Computed values

According to DFT (r2SCAN), Pb3Cu2GeAs6 (space group P1, no. 1) has a N(E) within ~0.4 eV of E_F of 0.210 states/eV per atom, a highest Gamma-point phonon wavenumber of the calculated cell of 238.0 1/cm and a CuGe2As3–CuPb2As3 mixing energy (Cc endmembers as reference) of 12.72 meV/atom.
At the hybrid DFT (HSE06) level, RhMgTlI6 (space group P312, no. 149) shows a calculated electronic band gap of 2.15 eV.
According to HSE06+D3(BJ), Zr2S2SeTe (space group P3m1, no. 156) (remark: without LO-TO splitting) has a maximum zone-center phonon frequency (no LO-TO splitting) of 340 1/cm.
At the PET-MAD-S 1.6 (machine-learned potential) level, RbPCl6 (space group C2/m, no. 12) shows an E_form of -1.10 eV atom⁻¹.
According to hybrid DFT (HSE06), HgCa2O3 (space group R-3m, no. 166) has a calculated electronic band gap of 3.59 eV.
According to DFT (r2SCAN), AlMoV4 (space group P4/mmm, no. 123) (at p = 4 GPa) has a N(E) within ~0.2 eV of E_F of 0.760 states/eV per atom.
At the hybrid DFT (HSE06) level, Al2GaSc3N6 (space group P-3m1, no. 164) shows a calculated electronic band gap of 2.12 eV.
At the MACE-MPA-0 (machine-learned potential) level, In2B3As4Sb (space group Cm, no. 8) shows a lowest optical-branch frequency at the BZ center (negative for an imaginary mode) of 37.80 1/cm.
At the DFT (PBEsol) level, Cd3Mg2S4Se (space group Imm2, no. 44) shows a polycrystalline transverse sound velocity of 2.058 km s⁻¹ and a Debye temperature (elastic) of 237.7 K.
According to HSEsol, FeGa2Zr6N3 (space group C2/m, no. 12) has a net magnetic moment μ of 0.15 μB/atom.
According to DFT (PBEsol), InBiZnS4 (space group Imma, no. 74) has a calculated smallest direct gap of 1.270 eV.
At the DFT (LDA) level, Sn2ZrS5Se (space group P3m1, no. 156) shows an E_form of -0.88 eV atom⁻¹.
According to PET-OMat-S (machine-learned potential), C2Si3 (space group C2/m, no. 12) has a volume of 12.3 Å3/atom.
According to DFT (PBEsol), Al2LiNaTe4 (space group I-4, no. 82) has a lowest optical-branch frequency at the BZ center (negative for an imaginary mode) of 37.53 1/cm, an average electronic part of the relative permittivity of 5.993, a long-wavelength refractive index n_∞ averaged over polarisation directions of 2.448 and a refractive index difference n_e − n_o of 0.029.
At the SevenNet-l3i5 (machine-learned potential) level, MnCaF6 (space group R-3, no. 148) ((0001)-plane biaxial strain: +1%) shows a ΔE vs. the undeformed cell of 0.009 meV/atom and an average in-plane stress (σ_xx + σ_yy)/2 (tensile > 0) of 0.014 GPa.
According to DFT (r2SCAN), Ti3C2Ge (space group P63/mmc) (+1.6% biaxial strain in the (0001) plane) has a lattice parameter a of 3.140 Å, a lattice constant c of 17.65 Å, a mass density of 5.294 g/cm^3, an average nearest-neighbor distance ⟨d_NN⟩ of 2.230 Å, a shortest C–neighbor distance in the first coordination shell of 2.104 Å and a longest C bond length in the first coordination shell of 2.217 Å. As measured, unstrained Ti3C2Ge (P63/mmc) has a = 3.07, c = 17.76 Å and a density of 5.55 g/cm³.